formula & space group & system & theory & remark & E$_{f}$ [eV] \\
\hline
Ni4Zn & R-3m & neutral Zn-on-Ni antisite (next to 9 Ni and 3 Zn), 35-atom cell, Ni-rich & PET-OMat-S (machine-learned potential) & - & -0.11 \\
V$_{5}$B$_{2}$P & I4/mcm, tetragonal & neutral missing P atom, 32-site supercell, all Δμ = 0 relative to the elemental phases & GGA-PBEsol & - & 6.26 \\
Hf$_{5}$Ga$_{2}$Sb (hafnium gallium antimonide) & Fmmm, orthorhombic & neutral missing Ga atom, 32-site supercell, all Δμ = 0 relative to the elemental phases & PET-MAD-S 1.6 (machine-learned potential) & - & 2.94 \\
Hf$_{3}$Rh$_{2}$NiGa$_{3}$ intermetallic & P31m, trigonal & neutral missing Rh atom, 27-site supercell, all Δμ = 0 relative to the elemental phases & HSE & doubtful: it includes the strain energy of another functional's geometry & 3.03 \\
CoCl$_{3}$ (cobalt chloride) & - & neutral missing Cl atom in a sheet, 32-atom simulation cell, Cl-rich chemical potentials & GGA-PBEsol & doubtful & 2.01 \\
Hf$_{2}$CSn & R-3m, rhombohedral & neutral missing Hf atom, 28-site supercell, all Δμ = 0 relative to the elemental phases & r²SCAN & - & 2.98 \\
HfSn$_{3}$O$_{8}$ (hafnium tin oxide) & Cm, monoclinic & neutral O self-interstitial, 36-site supercell, all Δμ = 0 relative to the elemental phases & r²SCAN & - & 1.42 \\
Ti3InS6 & R-3 & neutral Ti interstitial, 40-atom cell, from the pure elements & rMS-RPBEl & doubtful: it includes the strain energy of another functional's geometry & -0.27 \\